## PdNiCuIn2 (P3m1)
MACE-MPA-0 (machine-learned potential) results
cell volume per atom: 17.5 Å3/atom

## PtCuGa4 (P4/mmm), (101) surface, 13.5 Å film
HSE06 hybrid DFT results
near-Fermi-level density of states (DOS, window half-width ≈ 0.2 eV): 0.314 states/eV per atom

## PtSe2Br2 (C2/m), 2D sheet, 1L
HSE06+D3 results
electron affinity χ: 5.15 eV

## Rh2AgSn4 (R-3m), (10-11) surface, 10.9 Å film
PET-MAD-S 1.6 (machine-learned potential) results
γ_surf: 0.85 J/m^2